rock-salt MgO, Ge substituting for Mg, charge +1, spin 1/2, about Oh symmetry, nucleus: Mg with 6 O at 2.07 to 2.13 Å, 3.01 Å from the atom with the most spin, mean of 12 alike by HSE06 (remark: this charge is never the stable one; the isotropic part lacks core polarization) → isotropic ²⁵Mg hyperfine coupling a 0.43 MHz, axial ²⁵Mg hyperfine coupling b (A∥ = a + 2b) -0.08 MHz